Within PBE plus HSE06's difference at one k-point, with HSE06 band edges, Te–Ga in 7 µm of silicon, doped to 1.5e15 cm⁻³ is found to have a first level above the VBM of 1.00 eV and an E_CBM − E(last level) of 0.154 eV.

Within VASP (PBE, full mesh), the O impurity in 1.9-µm-thick silicon with a doping concentration of 2 × 10¹⁴ cm⁻³ is found to have a first level above the VBM of 0.900 eV, an E_CBM − E(last level) of 0.254 eV and a dark current density (log10) of -19.7 A/cm².